Calculated properties

When the gallium–zinc complex (Ga_Si–Zn_Si) in Si (charge 0, spin 1/2, about Cs symmetry, nucleus: Si with 4 Si at 2.36 to 2.37 Å, 3.82 Å from the atom with the most spin, mean of 2 alike) is calculated with DD-PBE0 on HSE06 geometries (remark: probably depends on the cell's size; the isotropic part lacks core polarization), the ²⁹Si Fermi contact term is -4.42 MHz and the anisotropic HF interaction constant b for ²⁹Si (defined by A∥ = a + 2b) is -2.62 MHz.